DFT results

Within r2SCAN+rVV10, the reaction Ru(EtCp)2 → C14H17Ru* + H* (by C-H scission; Ru(EtCp)2 = bis(ethylcyclopentadienyl)ruthenium) at a full inhibitor layer of aniline (bound by aniline → C6H6N* + ½ H2; 3.3 per nm²), less one molecule per cell, on Ru (10-10), bare (A = 0.92 nm² per cell) (remark: not checked against measurements; crowded by its periodic images; r2SCAN+rVV10's magnetism here may be an artefact) is found to have an activation barrier (from the adsorbed state) of 0.43 eV.
Within transition-state theory on r2SCAN+rVV10, the reaction [C8H17S]* + Ru(tmm)(CO)3 → [C8H17S]Ru(tmm)(CO)2* + CO (Ru(tmm)(CO)3 = tricarbonyl(trimethylenemethane)ruthenium) at a full inhibitor layer of 1-octanethiol (bound by OctSH → C8H17S* + ½ H2; 5.6 per nm²) on TiN (100), bare (1.78 nm² supercell, gas pressure 10 Pa) (remark: not checked against measurements; a structure isn't fully relaxed; from a constrained structure, not a true saddle; with estimated vibrations) is found to have a log10 of the prefactor of the reaction from the adsorbed state in s⁻¹ (250 °C) of 11.3 and a log10 of the rate constant of the reaction from the adsorbed state in s⁻¹ (250 °C) of -101.8.
Within ωB97M-V//r2SCAN+rVV10, the reaction O-H* + Ta(NtBu)(NMe2)3 → O-Ta(NtBu)(NMe2)2* + HNMe2 (Ta(NtBu)(NMe2)3 = (tert-butylimido)tris(dimethylamido)tantalum) at a full inhibitor layer of (dimethylamino)trimethylsilane (bound by SiMe3(NMe2) + H* → SiC3H9* + C2H7N; 2.8 per nm²) on non-crystalline SiO2 with 4.1 surface OH groups per square nanometer (A = 1.45 nm² per cell) (remark: not checked against measurements; one patch of a glass that a learned potential made; the slab has a lower form) is found to have a reaction energy (from the separated reactants to the adsorbed products) of 0.08 eV and a reaction energy (from the separated reactants to the separated products) of 0.48 eV.
Within rev-vdW-DF2//r2SCAN+rVV10, the reaction Ru(acac)(CO)2* + H2 → RuH(CO)2* + Hacac on amorphous WO3 with 4.1 OH per nm² (a model of tungsten's native oxide), carrying the product of O-H* + Ru(acac)2(CO)2 → O-Ru(acac)(CO)2* + Hacac (1.46 nm² cell) (remark: not checked against measurements; a lower path may exist; one patch of a glass that a learned potential made; the precursor's own reaction is doubtful) is found to have an activation barrier (from the adsorbed state) of 1.51 eV and a transition-state energy (relative to the separated reactants) of 1.43 eV.
Within transition-state theory on ωB97M-V//r2SCAN+rVV10, dimethylbis(methylcyclopentadienyl)hafnium adsorbed on a full inhibitor layer of acetylacetone (enol) (bound by Hacac + OH* → C5H7O2* + H2O; 3.3 per nm²) on non-crystalline HfO2 with 6.7 surface OH groups per square nanometer (1.19 nm² supercell, gas pressure 10 Pa) (remark: not checked against measurements; one patch of a glass that a learned potential made; with estimated vibrations) is found to have a log10 of the equilibrium fractional coverage by the intact molecule, ignoring reactions (250 °C) of -7.4.
The reaction Ru(chd)(CO)3 → Ru(CO)3* + chd* (Ru(chd)(CO)3 = tricarbonyl(1,3-cyclohexadiene)ruthenium) at a full inhibitor layer of pyridine (bound by pyridine → C5H4N* + ½ H2; 4.7 per nm²), less one molecule per cell, on Cu (111), bare (A = 1.48 nm² per cell) was studied in r2SCAN+rVV10 (remark: not checked against measurements; the inhibitors move aside, over an unknown barrier), where its reaction energy (from the separated reactants to the adsorbed products) equals -0.57 eV.
The reaction MoO2Cl2 → MoO2Cl* + Cl* at a full inhibitor layer of butanethiol (bound by BuSH → C4H9S* + ½ H2; 7.0 per nm²) on Rh (111), bare (A = 0.99 nm² per cell) was studied in r2SCAN+rVV10 (remark: an inhibitor lifts off the surface, over an unknown barrier; an unconfirmed saddle; includes a rearrangement of the surface; r2SCAN+rVV10's magnetism here may be an artefact; the inhibitors move aside, over an unknown barrier), where its reacting Mo-Cl distance at the transition state equals 2.96 Å and its reacting Cl-Rh distance at the transition state equals 5.91 Å.
The reaction O-[C4H12NSi]* + Mo(NtBu)2(NMe2)2 → O-Mo(NtBu)2(NMe2)* + [C4H12NSi]NMe2 (Mo(NtBu)2(NMe2)2 = bis(tert-butylimido)bis(dimethylamido)molybdenum) at a full inhibitor layer of bis(dimethylamino)dimethylsilane (bound by SiMe2(NMe2)2 + H* → SiC4H12N* + C2H7N; 1.8 per nm²), less one molecule per cell, on non-crystalline Al2O3 with 7.2 surface OH groups per square nanometer (1.11 nm² supercell, gas pressure 10 Pa) was studied in transition-state theory on optB88-vdW//r2SCAN+rVV10 (remark: not checked against measurements; an unconfirmed saddle; crowded by its periodic images; one patch of a glass that a learned potential made; other bonds change too; the slab has a lower form; with estimated vibrations), where its log10 of the net rate per site in s⁻¹, ignoring competing reactions (150 °C) equals -11.2, its log10 of the net rate per site in s⁻¹, ignoring competing reactions (250 °C) equals -8.3 and its log10 of the net rate per site in s⁻¹, ignoring competing reactions (350 °C) equals -7.9.
The reaction N-H* + HfCp(NMe2)3 → N-Hf(NMe2)3* + CpH (HfCp(NMe2)3 = (cyclopentadienyl)tris(dimethylamido)hafnium) on silicon (100)-(2×1) surface in which every dimer carries one NH2 group and one hydrogen atom (NH2 always on the same side of the row) (1.18 nm² supercell, gas pressure 10 Pa) was studied in transition-state theory on HSE06-D3(BJ)//r2SCAN+rVV10 (remark: r2SCAN+rVV10 missed its lab check on sticking probabilities; a higher saddle may lie on the way; crowded by its periodic images; with estimated vibrations), where its log10 of the rate constant of the reaction from the adsorbed state in s⁻¹ (250 °C) equals -4.1.
Within transition-state theory on r2SCAN+rVV10, MoCl5 adsorbed on a full inhibitor layer of aniline (bound by aniline + OH* → C6H6N* + H2O; 3.3 per nm²) on (0001)-oriented hexagonal La2O3 with a hydroxyl-terminated surface carrying 10.0 OH sites per nm² (A = 1.20 nm² per cell) (remark: not checked against measurements; the adsorbed precursor is ionized, so this holds only at about one per cell; the slab has a lower form; the surface has many forms, and lower ones may exist; with estimated vibrations) is found to have a Arrhenius activation energy of molecular desorption (400 °C) of 0.92 eV, a log10 of the prefactor of molecular desorption in s⁻¹ (400 °C) of 16.5, a log10 of the rate constant of molecular desorption in s⁻¹ (250 °C) of 7.7, a log10 of the rate constant of molecular desorption in s⁻¹ (400 °C) of 9.7 and a log10 of the rate constant of molecular desorption in s⁻¹ (550 °C) of 10.9.
Within rev-vdW-DF2//r2SCAN+rVV10, the reaction Hf(NMe2)4 → C8H23HfN4* + H* (by C-H scission; Hf(NMe2)4 = tetrakis(dimethylamido)hafnium) at a full inhibitor layer of butanethiol (bound by BuSH → C4H9S* + ½ H2; 6.5 per nm²) on NiAl (110), bare (A = 0.92 nm² per cell) (remark: not checked against measurements; a surface atom is drawn up, over an unknown barrier; crowded by its periodic images; from a constrained structure, not a true saddle; the inhibitors move aside, over an unknown barrier) is found to have an activation barrier (from the adsorbed state) of 6.91 eV.
The reaction Ge-H* + RuO4 → Ge-(RuO4·H)* on Si0.5Ge0.5(100)-(2×1), with one H on each dimer atom (1.22 nm² cell, gas at 10 Pa) was studied in transition-state theory on HSE06-D3(BJ)//r2SCAN+rVV10 (remark: r2SCAN+rVV10 missed its lab check on sticking probabilities; a lower, reacted state exists; one random arrangement of the alloy; with estimated vibrations), where its log10 of the net rate per site in s⁻¹, ignoring competing reactions (150 °C) equals 4.2, its log10 of the net rate per site in s⁻¹, ignoring competing reactions (250 °C) equals 3.8, its log10 of the net rate per site in s⁻¹, ignoring competing reactions (350 °C) equals 3.5 and its log10 of the net rate per site in s⁻¹, ignoring competing reactions (450 °C) equals 3.2.
The reaction [C2H5O]* + Ru(EtCp)2 → EtCp* + [C2H5O]Ru(EtCp) (Ru(EtCp)2 = bis(ethylcyclopentadienyl)ruthenium) at a full inhibitor layer of ethanol (bound by EtOH + OH* → C2H5O* + H2O; 3.4 per nm²) on a-MoO3 with 4.1 OH/nm² (Mo native oxide model) (A = 1.46 nm² per cell) was studied in optB88-vdW//r2SCAN+rVV10 (remark: not checked against measurements; one patch of a glass that a learned potential made), where its reaction energy (from the separated reactants to the separated products) equals 2.11 eV.
MoCl5 adsorbed on a full inhibitor layer of (dimethylamino)trimethylsilane (bound by SiMe3(NMe2) → SiC3H9* + C2H6N*; 1.2 per nm²), less one molecule per cell, on W(110), with half a layer of O in threefold hollows (2×1) (1.70 nm² cell) was studied in transition-state theory on r2SCAN+rVV10 (remark: not checked against measurements; with estimated vibrations), where its Arrhenius activation energy of molecular desorption (400 °C) equals 3.61 eV, its log10 of the prefactor of molecular desorption in s⁻¹ (400 °C) equals 17.6, its log10 of the rate constant of molecular desorption in s⁻¹ (250 °C) equals -17.2, its log10 of the rate constant of molecular desorption in s⁻¹ (400 °C) equals -9.4 and its log10 of the rate constant of molecular desorption in s⁻¹ (550 °C) equals -4.5.
The reaction CoCp2 → C10H9Co* + H* (by C-H scission, and then H2O leaves to the gas, taking the surface's OH with it; CoCp2 = bis(cyclopentadienyl)cobalt) on disordered RuO2 layer on Ru(0001), with 3.8 OH per nm² (a model of ruthenium's native oxide) (1.57 nm² cell) was studied in r2SCAN+rVV10 (remark: this method missed its lab check on barriers; crowded by its periodic images; one patch of a glass that a learned potential made; the adsorbed molecule is an ion), where its activation barrier (from the adsorbed state) equals 1.34 eV.
Within r2SCAN+rVV10, acetylacetone (enol) adsorbed on clean distorted cubic-phase TaN(100) (A = 1.54 nm² per cell) (remark: a structure isn't fully relaxed; the ideal slab's distortion is peculiar to this cell) is found to have a shortest distance from the molecule's O to the surface's Ta of 2.08 Å, a shortest distance from the molecule's C to the surface's Ta of 2.30 Å, an elongation of the molecule's most stretched C-O bond on adsorption of 16 % and a net Bader charge of the adsorbed molecule of -1.18 e.
Within transition-state theory on rev-vdW-DF2//r2SCAN+rVV10, tricarbonyl(trimethylenemethane)ruthenium adsorbed on a full inhibitor layer of aniline (bound by aniline → C6H6N* + H*; 3.6 per nm²) on clean (111) face of CoSi2 exposing a Si-Co-Si triple layer (1.10 nm² supercell, gas pressure 10 Pa) (remark: not checked against measurements; with estimated vibrations) is found to have a log10 of the equilibrium fractional coverage by the intact molecule, ignoring reactions (250 °C) of -9.5.
The reaction F* + Hf(NEtMe)4 → NEtMe* + HfF(NEtMe)3 (Hf(NEtMe)4 = tetrakis(ethylmethylamido)hafnium) on a-Si3N4 with 4.3 F/nm² and 4.3 NH/nm² (A = 1.16 nm² per cell) was studied in ωB97M-V//r2SCAN+rVV10 (remark: r2SCAN+rVV10 missed its lab check on barriers; crowded by its periodic images; its edge-sharing tetrahedra may be unusually reactive; one patch of a glass that a learned potential made; the slab has a lower form), where its activation barrier (from the adsorbed state) equals 0.97 eV and its transition-state energy (relative to the separated reactants) equals -0.54 eV.
Within r2SCAN+rVV10, the reaction Mo(CO)6 → MoC5O5* + CO* on NiSi(010) (bare, space group Pnma, shortest axis b) (A = 1.13 nm² per cell) (remark: the slab has a lower form) is found to have a Mo-C distance at the transition state (a bond that the reaction breaks) of 2.10 Å, a lower bound on the transition state's imaginary frequency of 49 cm-1 and a zero-point correction to the transition-state energy (relative to the separated reactants) of -0.01 eV.
Within optB88-vdW//r2SCAN+rVV10, the reaction MoF6 → MoF4* + F* + F* at a full inhibitor layer of butanethiol (bound by BuSH → C4H9S* + ½ H2; 5.9 per nm²), less one molecule per cell, on bare Mo(110) (1.54 nm² cell) (remark: not checked against measurements; from a constrained structure, not a true saddle; the inhibitors move aside, over an unknown barrier) is found to have a transition-state energy (relative to the separated reactants) of -2.41 eV.
Within transition-state theory on rev-vdW-DF2//r2SCAN+rVV10, the reaction O-[C3H9Si]* + TiCl4 → O-TiCl3* + [C3H9Si]Cl at a full inhibitor layer of (dimethylamino)trimethylsilane (bound by SiMe3(NMe2) + H* → SiC3H9* + C2H7N; 3.4 per nm²), less one molecule per cell, on non-crystalline TiO2 with 4.1 surface OH groups per square nanometer (1.46 nm² supercell, gas pressure 10 Pa) (remark: not checked against measurements; one patch of a glass that a learned potential made; with estimated vibrations) is found to have a log10 of the net rate per site in s⁻¹, ignoring competing reactions (150 °C) of -7.3, a log10 of the net rate per site in s⁻¹, ignoring competing reactions (250 °C) of -6.1 and a log10 of the net rate per site in s⁻¹, ignoring competing reactions (350 °C) of -5.3.
Within transition-state theory on ωB97M-V//r2SCAN+rVV10, the reaction Ru(dmpd)* + H2 → RuH(dmpd)* + H* (with that H on an atom that held the fragment) on hydroxylated monoclinic ZrO2(-111), with 4.5 bridging OH per nm², carrying the product of O-H* + Ru(dmpd)2 → O-Ru(dmpd)* + Hdmpd (1.33 nm² cell, gas at 10 Pa) (remark: not checked against measurements; the precursor's own reaction is doubtful) is found to have a log10 of the reverse rate constant in s⁻¹ (250 °C) of 5.4.
Within transition-state theory on rev-vdW-DF2//r2SCAN+rVV10, the reaction Ru(Et-chd)* + H2 → Ru(H2)* + Et-chd (with the co-reactant's H-H bond parted) on amorphous Ta2O5 with 4.7 OH per nm², carrying the product of Ru(PhEt)(Et-chd) → RuC8H12* + C8H10* (and then C8H10 leaves to the gas) (1.27 nm² cell, gas at 10 Pa) (remark: not checked against measurements; a barrierless path may exist; a higher saddle may lie on the way; a lower path may exist; one patch of a glass that a learned potential made; the precursor's own reaction is doubtful; the slab has a lower form) is found to have a log10 of the reaction probability per collision (250 °C) of -15.3.
Within rev-vdW-DF2//r2SCAN+rVV10, the reaction Ge-H* + SiHCl3 → Ge-SiHCl2* + HCl on Ge(100)-(2×1) with two H per dimer, one on each dimer atom (A = 1.28 nm² per cell) (remark: not checked against measurements) is found to have a reaction energy (from the separated reactants to the adsorbed products) of 0.19 eV, a reaction energy (from the separated reactants to the separated products) of 0.36 eV and a desorption energy of the gaseous product of 0.18 eV.